First-principles data

DFT (PBEsol) run on (001)-oriented ScAsSe surface [Pnma, No. 62], slab thickness = 18.1 Å finished: surface energy σ = 0.8 J/m2
DFT (PBEsol) run on (001)-oriented Mg2PdSn2 surface [I41/amd, No. 141], slab thickness = 19.6 Å finished: surface energy σ = 0.8 J/m2
r2SCAN meta-GGA run on TaNbMoCr [F-43m], (110) surface, 8.9 Å film finished: surface energy σ = 2.8 J/m2
HSEsol run on (11-20)-oriented TiCuAl surface [P-6m2, No. 187], slab thickness = 10.5 Å (remark: doubtful: it includes the strain energy of another functional's geometry) finished: surface energy σ = 2.1 J/m2